[LAK on r2SCAN geometries] In-Ga-Zn oxide (amorphous, 4:1:1 metal atomic ratio), O atom (bonded to 2 In and 1 Ga at 1.90 to 2.13 Å), pristine structure from quench run 1 (remark: such values missed their lab check; a learned potential made the glass): quadrupole coupling C_Q of ¹⁷O = 4.41 MHz